Calculated properties

r²SCAN predicts that Al2Ni2Ca (#129) has an optical dielectric constant (real part, 633 nm) of -9.6 and an imaginary part of the dielectric constant at a wavelength of 633 nm of 16.